Simulation summary

According to transition-state theory on rev-vdW-DF2//r2SCAN+rVV10 (no better than guessing on published processes), the initial uptake of MoOCl4 after the inhibitor 3-hexyne (100 Pa; a layer with a one-molecule gap in each cell wherever it stays) on pair of bare W(110) and, as its reference, amorphous SiO₂ with 4.1 OH/nm² (precursor partial pressure 10 Pa) (remark: this method missed its lab check on sticking probabilities; first steps on ideal surfaces, not a film's selectivity; one patch of a glass that a learned potential made; the slab has a lower form; this approach missed its lab check on selectivity; uptake on W(110) may be too high) has a log10 of the uptake rate on W(110) over that on SiO2 (250 °C) of 2.3, a log10 of the uptake rate on W(110) over that on SiO2 (400 °C) of 2.9 and a log10 of the uptake rate on W(110) over that on SiO2 (550 °C) of 3.2.